DFT results

DFT-PBE predicts that Si2CGe [P3m1] has a density of states within about 0.4 eV of the Fermi level of 0.194 states/eV per atom. DFT-PBEsol predicts that the GaAl2(001) surface [C2/c] (film 9.2 angstroms in thickness) has a mean distance to the nearest neighbour of 2.837 Å, a distance between the film's outermost nuclei of 7.188 Å and a shortest distance between two atoms of 2.824 Å.